Computed values

At the r2SCAN0 level, perovskite HoCoO3 (remark: 4f levels left out) shows a calculated smallest direct band-gap energy Eg,dir of 4.63 eV.
As measured, MnSn2 (I4/mcm) has an ordered moment of 2.33 μB (for Mn). According to LAK, MnSn2 in #140 has a site-resolved spin magnetic moment of Mn of 4.04 Bohr magnetons.